tetragonal SrTiO3 (space group I4/mcm), Cd on Ti's site, charge -1, spin 1/2, about C1 symmetry, nucleus: Sr with 11 O at 2.45 to 2.96 Å, 2.81 Å from the atom with the most spin
functional: r2SCAN on HSE06 geometries
remark: this charge is never the stable one; some of the distortion may be the host's own; the isotropic part lacks core polarization
isotropic hyperfine interaction constant A_iso for ⁸⁷Sr: 4.37 MHz
dipolar hyperfine coupling constant T of ⁸⁷Sr (A∥ = a_iso + 2T): -0.15 MHz